Computed values

Task: estimate the r²SCAN result for cesium aluminum sulfide (CsAlS2) in #15 (ε_[010] = +2.4%, uniaxial).
Answer: a-axis lattice constant 7.466 Å, b 12.69 Å, c-axis lattice parameter 5.785 Å, calculated density 2.933 g/cm3, mean distance to the closest neighbouring atom 2.618 Å and shortest Cs–X distance (X in the first shell) 3.703 Å

Task: estimate the SOGGA result for ordered Sr0.75Ca0.25Cl2 in #139.
Answer: calculated Eg^dir 5.061 eV

Task: estimate the HSE12s result for intermetallic Ir3Ru in #221.
Answer: electronic DOS in a window of about ±0.2 eV centered on the Fermi energy 0.595 states/eV per atom

Q: What does r²SCAN give for magnesium cadmium calcium oxide (MgCdCa2O4) in #160?
A: The mean atomic volume is 15.9 Å³ per atom.